DFT results

| Compound | Space group | System | Functional | Remark | Result |
|---|---|---|---|---|---|
| hexagonal GaN | - | nitrogen-site boron (BN), B shifted off its lattice site (interstitial-like, adjacent vacancy), net defect charge +4, no phonon scattering by carriers, direction-averaged | r2SCAN + T-matrix and Boltzmann transport | this method missed its lab check on dopants that give free carriers; the defect's scattering is probably a little low; rough, as a distortion around the defect is nearly unstable | defect concentration for a 10% reduction in lattice thermal conductivity at 300 K 9.1e+17 cm⁻³; defect concentration for a 50% reduction in lattice thermal conductivity at 300 K 1.5e+19 cm⁻³ |
| 4H-SiC | #186 | silicon-site iridium (IrSi), polytype 4H, site Si_h, q = +1, carrier scattering excluded, direction-averaged | PBEsol (partly with r2SCAN force constants) + T-matrix and Boltzmann transport | the same calculation in r2SCAN missed its lab check on dopants that give free carriers; the defect's scattering is probably a little low; from a small supercell, whose images affect the defect strongly; the force constants are rough | defect concentration for a 10% reduction in lattice thermal conductivity at 300 K 1.1e+18 cm⁻³; defect concentration for a 50% reduction in lattice thermal conductivity at 300 K 3.1e+19 cm⁻³ |
| zinc blende GaP | - | phosphorus-site boron (BP), q = -2, without phonon-carrier scattering | PBEsol (partly with r2SCAN force constants) + T-matrix and Boltzmann transport | the same calculation in r2SCAN missed its lab check on dopants that give free carriers; the defect's scattering is probably a little low | defect concentration for a 10% reduction in lattice thermal conductivity at 300 K 2.9e+19 cm⁻³; defect concentration for a 50% reduction in lattice thermal conductivity at 300 K 4.8e+20 cm⁻³ |
| wurtzite AlN | - | arsenic in an interstitial position (As$_{\mathrm{i}}$), -1 charge state, excluding phonon scattering by free carriers, isotropic average | r2SCAN + T-matrix and Boltzmann transport | this method missed its lab check on dopants that give free carriers; the defect's scattering is probably a little low; rough, as an atom is too loosely held to be harmonic | defect concentration for a 10% reduction in lattice thermal conductivity at 300 K 9.2e+17 cm⁻³; defect concentration for a 50% reduction in lattice thermal conductivity at 300 K 1.7e+19 cm⁻³ |
| zinc blende InP | - | indium-site cobalt (CoIn), -1 charge state with 3 unpaired e⁻, excluding scattering by free carriers | PBEsol (partly with r2SCAN force constants) + T-matrix and Boltzmann transport | the same calculation in r2SCAN missed its lab check on dopants that give free carriers; the defect's scattering is probably a little low; leaves out scattering by the defect's spin or reorientation | defect concentration for a 10% reduction in lattice thermal conductivity at 300 K 9.5e+18 cm⁻³; defect concentration for a 50% reduction in lattice thermal conductivity at 300 K 1.4e+20 cm⁻³ |
| cubic BN | - | Zn at the B position, charge -1, no free-carrier scattering | PBEsol (partly with r2SCAN force constants) + T-matrix and Boltzmann transport | the same calculation in r2SCAN missed its lab check on dopants that give free carriers; the defect's scattering is probably a little low | defect concentration for a 10% reduction in lattice thermal conductivity at 300 K 3.2e+18 cm⁻³; defect concentration for a 50% reduction in lattice thermal conductivity at 300 K 6.2e+19 cm⁻³ |
| cubic BP | - | boron-site antimony (SbB), q = +2, without phonon-carrier scattering | r2SCAN + T-matrix and Boltzmann transport | this method missed its lab check on dopants that give free carriers | defect concentration for a 10% reduction in lattice thermal conductivity at 300 K 9.2e+17 cm⁻³; defect concentration for a 50% reduction in lattice thermal conductivity at 300 K 2.6e+19 cm⁻³ |
| zinc-blende GaAs | F-43m | Ag on Ga's site, charge -2, no free-carrier scattering | PBEsol (partly with r2SCAN force constants) + T-matrix and Boltzmann transport | the same calculation in r2SCAN missed its lab check on dopants that give free carriers; the defect's scattering is probably a little low | defect concentration for a 10% reduction in lattice thermal conductivity at 300 K 6.8e+18 cm⁻³; defect concentration for a 50% reduction in lattice thermal conductivity at 300 K 1.9e+20 cm⁻³ |
| rock salt MgO | - | oxygen-site bromine (BrO), q = +1, without phonon-carrier scattering | r2SCAN + T-matrix and Boltzmann transport | this method missed its lab check on dopants that give free carriers; the defect's scattering is probably a little low | defect concentration for a 10% reduction in lattice thermal conductivity at 300 K 1.9e+19 cm⁻³; defect concentration for a 50% reduction in lattice thermal conductivity at 300 K 3.3e+20 cm⁻³ |
| zinc blende AlAs | #216 | aluminum-site germanium (GeAl), q = +1, without phonon-carrier scattering | r2SCAN + T-matrix and Boltzmann transport | this method missed its lab check on dopants that give free carriers; the defect's scattering is probably a little low | defect concentration for a 10% reduction in lattice thermal conductivity at 300 K 1.2e+19 cm⁻³; defect concentration for a 50% reduction in lattice thermal conductivity at 300 K 1.7e+20 cm⁻³ |
| alpha-Al2O3 | R-3c | In on Al's site, neutral, averaged over directions | HSE06 (partly with r2SCAN force constants) + T-matrix and Boltzmann transport | the same calculation in r2SCAN missed its lab check | defect concentration for a 10% reduction in lattice thermal conductivity at 300 K 2.4e+19 cm⁻³; defect concentration for a 50% reduction in lattice thermal conductivity at 300 K 4.6e+20 cm⁻³ |
| ZnInGaO4 | R3m | Ca on Ga's site, ordered model, charge -1, no free-carrier scattering, averaged over directions | PBEsol (partly with r2SCAN force constants) + T-matrix and Boltzmann transport | the same calculation in r2SCAN missed its lab check on dopants that give free carriers; the defect's scattering is probably a little low; the real, disordered material conducts heat much less well | defect concentration for a 10% reduction in lattice thermal conductivity at 300 K 9.6e+19 cm⁻³ |